DFT results

| Compound | Space group | System | Functional | Remark | Result |
|---|---|---|---|---|---|
| gas-phase pre-insertion complex of SiHCl3 and SiH2 leading to SiH3SiCl3 | - | singlet | ωB97X-D3(BJ) | - | entropy change from the isolated reactants at 298 K and 1 bar -131.2 J/(mol K); length of the additional Cl-Si bond between the two reactants 2.53 Å; Mayer bond order of the additional Cl–Si bond between the two reactants 0.37; net Hirshfeld charge on the first reactant moiety 0.18 e |
| Si(111) with a full monolayer of H in on-top sites | - | band of the rock of CH3 bonded to C (mixed with the C-C stretch of CH3 bonded to C; rock of CH3 bonded to N; the lower in wavenumber of 2 such; 3 modes per cell) at the reacting site after the step Si-H* + Hf(NEtMe)4 → Si-Hf(NEtMe)3* + HNEtMe, 1.2 nm² cell | PBEsol | the product may have lower forms | mean harmonic wavenumber weighted by IR intensity 879 cm^-1 |
| aqueous-phase germanium–silicon bond oxidation of Ge(OSiH3)3-SiH3 (a model cluster for SiGe covered by its native oxide) with peracetic acid as the oxidizer | - | 3 further explicit waters, etchant at 1 mol/L, multistep oxidation | ωB97M-V/SMD//B3LYP-D4 | this method missed its lab check; the change with temperature is unreliable; ωB97M-V's barriers for Ge and SiGe are far above those from measured etch rates | ΔG‡(80 °C, largest rise from reactants or any earlier minimum) 58.6 kJ/mol; log10(k_Eyring/s⁻¹) per bond at 80 °C with 1 mol/L etchant 4.2 |
| transition state for gas-phase ligand exchange between ReF6 and Al(CH3)3 to give Re(CH3)F5 and Al(CH3)2F | - | doublet path | ωB97X-D3(BJ) | - | modulus of the imaginary frequency ω‡ 110 cm^-1; net Hirshfeld charge on the first reactant moiety 0.19 e; net spin population on the first reactant fragment 0.99 |
| C | Fd-3m | Cl on C's site, charge 0, spin 3/2, about C2v symmetry, nucleus: C with 4 C at 1.51 to 1.58 Å, 3.2 Å from the atom with the most spin, mean of 4 alike | r2SCAN on HSE06 geometries | the ground state is unsure; in a test radical the isotropic part was over 25% off the all-electron value | isotropic ¹³C hyperfine coupling constant 8.37 MHz; anisotropic ¹³C HFC A_aniso (A∥ = A_iso + 2A_aniso) 0.42 MHz |
| SiGe etching by aqueous OH⁻ plus N(CH3)4⁺ (cluster SiH2(GeH3)-GeH3, Si-Ge bond broken) | - | 3 further explicit waters, etchant at 1 mol/L, its parts already together, associative path | ωB97M-V/C-PCM//B3LYP-D4 | this method missed its lab check; the change with temperature is unreliable; a structure keeps a stray imaginary mode; the vibrations don't confirm a saddle; ωB97M-V's barriers for Ge and SiGe are far above those from measured etch rates | log10(k_Eyring/s⁻¹) per bond at 80 °C with 1 mol/L pre-associated etchant 5.6 |
| In2O3 in the amorphous phase | - | In atom (neighbours O at 2.04, 2.08, 2.19, 2.19 and 2.33 Å; nearest metal In at 3.17 Å; 2.91 Å from the defect) at interstitial H (charge +1; as a hydroxyl; nearest metals In at 2.6 Å, In at 2.8 Å, In at 2.9 Å, In at 3.2 Å and In at 3.3 Å) | r2SCAN | not checked against measurements; a learned potential made the glass; without the cell's charged background, about 0.2 eV higher per unit of positive charge; with the core hole its sign may differ | initial-state In 1s core-level binding energy shift relative to the In average in the defect-free film 0.07 eV; In 1s BE shift (initial state only, same atom, defective minus pristine) 0.31 eV |
| wurtzite-type ZnO with sodium substituted on 4.17% and indium on 4.17% of the cation sites | - | stress-free, one quasi-random Zn44Na2In2O48 cell | r2SCAN | the same calculation in r2SCAN+rVV10 missed its lab check | electronic dielectric constant in the basal plane 4.35; high-frequency relative permittivity ε_∞ along c 4.40 |
| a-InGaZnO (In:Ga:Zn = 1:1:2) | - | O atom (bonded to 1 In, 1 Ga and 2 Zn; 3.36 Å from the defect) at an O vacancy (charge +2; the missing O was bonded to 1 Ga and 2 Zn; nearest metals Zn at 2.4 Å, Zn at 2.5 Å, Ga at 3.0 Å, Zn at 3.6 Å and Zn at 3.6 Å) | LAK on r2SCAN geometries | such values missed their lab check; a learned potential made the glass | ¹⁷O quadrupole coupling constant (C_Q) -3.06 MHz |
| process GeHI3(g) + e⁻ → GeI3(g) + H⁺(g) + 2e⁻ | - | - | PBE0-D3(BJ)//ωB97X-D3(BJ) | not checked against measurements | thermochemical reaction threshold ΔE(0 K) 16.44 eV |
| pristine ruthenium (0001) substrate | - | C atom (bonded to 3 H and S) of intact adsorbed MeSO3H, coverage 0.99 per nm² | PBEsol ΔSCF on r2SCAN+rVV10 geometries | its lab check passed, but had no case like this; at best metastable, as a reacted form is lower; the hole is probably overscreened in this small cell; a charge-transfer final state, so the main line may lie higher | C 1s XPS peak position on a Fermi-referenced binding-energy scale calibrated with one measured line 286.78 eV |
| Al3Ni | Pnma, orthorhombic | (100) top surface, current in that plane and perpendicular to [001], single crystal with fully diffuse surfaces | r2SCAN + a Boltzmann size-effect model | not checked against measurements; its bulk resistivity comes from a calculation that missed its lab check | ρ_film (5 nm, 295 K) 21.5 μΩ cm; ρ_film (10 nm, 295 K) 17.0 μΩ cm; ρ_film (20 nm, 295 K) 14.6 μΩ cm |